Computed values

LAK on r2SCAN geometries run on amorphous InGaZnO4 of low density (5.24 g/cm³), Ga atom (bonded to 4 O; 3.01 Å from the defect) at interstitial H (charge -1; as H on metal; nearest metals In at 1.8 Å, In at 2.8 Å, Ga at 3.0 Å, Zn at 3.2 Å and In at 3.3 Å) (remark: such values missed their lab check; a learned potential made the glass; usually not the lowest form at this charge; includes a lasting rearrangement of the glass) finished: ⁷¹Ga NMR quadrupolar coupling parameter C_Q = -20.8 MHz